| crystal | system | theory | remark | vertical charge-transition level from +1 to 0, measured from the m-HfO<sub>2</sub> valence-band maximum [eV] | reorganization energy in the final charge state, q = +1 → 0 [eV] | configuration-coordinate difference ΔQ between the +1 and 0 charge states [amu^½ Å] |
|---|---|---|---|---|---|---|
| V_O near the m-HfO<sub>2</sub>(001)/a-SiO<sub>2</sub> interface | 3.5 Å into the amorphous SiO2 from interface 2, at a site bonded to 2 Si | DFT-HSE06 | one site in one model; a metastable level; this method missed its lab check | 3.15 | 2.06 | 3.3 |